First-principles data

formula  space group  system  functional  optimized spacing between layers 1 and 2, counted from the top surface [angstrom]  optimized spacing between layers 2 and 3, counted from the top surface [angstrom]  optimized spacing between layers 3 and 4, counted from the top surface [angstrom]
NbP (niobium phosphide)  I41md, no. 109  freestanding (112) thin film (t = 1.09 nm), thickness: 10 atomic layers, termination: asymmetric (Nb on top), adsorbate: O (ordered, top side only), coverage: 3.4 atoms/nm²  r2SCAN meta-GGA  0.304  1.859  0.375
PdSi (palladium monosilicide)  Pnma, no. 62  freestanding (010) thin film (t = 1.21 nm), thickness of 7 atomic planes  r2SCAN meta-GGA  1.568  1.729  1.708